Calculated properties

Within r²SCAN, SbSiTe₃ in R3̄, No. 148 is found to have a density of 5.18 g/cm³, an energy above competing phases of -22 meV/atom and a cohesive energy of 2.95 eV/atom.